First-principles data

When hexagonal LaVGe3 (space group P6_3/mmc, no. 194) is calculated with r2SCAN+rVV10, the ⟨σ_abs⟩/V over the 400–700 nm band for a small sphere in H₂O is 8.7 μm² per μm³.
We ran DFT-r2SCAN on Sc4GeSe2 (space group Cmcm) and found that its mean atomic volume is 21.2 Å^3/atom.
When hexagonal Sc2SbTe (space group P-6m2, no. 187) is calculated with DFT-r2SCAN, the mean atomic volume is 25.9 Å^3/atom.
When hexagonal Sb2Si3O9 (space group P6_3/m, no. 176) is calculated with HSE06+D3, the computed E_g^dir is 5.79 eV, the D_calc is 4.21 g cm⁻³ and the signed distance to the hull of all other phases (positive above) is -6 meV per atom.